Simulation summary

formula & space group & theory & atomic volume [Å^3/atom] \\
\hline
O4 Sn3 & P2₁/c & r2SCAN+U+rVV10 & 16.1 \\